Calculated properties

* gaseous RhCp(CO)(SMe2)⁺, doublet, cation of: carbonyl(cyclopentadienyl)(dimethyl sulfide)rhodium: ωB97X-D3(BJ) Hirshfeld spin population of the CO ligand 0.05, Hirshfeld spin population on the dimethyl sulfide ligand 0.06
* gaseous RhCp(CO)(PH3)⁺, doublet, cation of: carbonyl(cyclopentadienyl)(phosphine)rhodium: ωB97X-D3(BJ) Hirshfeld spin population of the CO ligand 0.06, PH3 ligand spin population (Hirshfeld) 0.04